Simulation summary

formula; theory; interface energy [J/m^2]
AuSn contact on Si(111); r²SCAN; 0.63
TiN on GaAs(001); r²SCAN; 1.59
Er2Pt on SiGe(110); r²SCAN; -0.29
TiCr2 contact on α-Ga2O3(0001); r²SCAN; -3.67
WC contact on ZnO(0001); r²SCAN; -0.53
Nb6C5 on GaAs(001); r²SCAN; 0.96
NiAs contact on β-Ga2O3(-201); r²SCAN; 1.45
NiSi contact on ZnS(001); r²SCAN; 1.54
CuGa2 contact on Ge(111); r²SCAN; 0.64
Pb on GaN(000-1); r²SCAN; 1.38
Cu2Sb contact on ZnO(0001); r²SCAN; 0.93
Ti5Ge3 contact on AlGaN2(10-10); r²SCAN; 0.87
Zr3Au contact on c-BN(001); r²SCAN; 2.58
CaAu5 contact on Si(001); r²SCAN; 0.29
Ni2B contact on GaSb(001); r²SCAN; 1.08
Ni contact on GaAs(001); r²SCAN; 0.82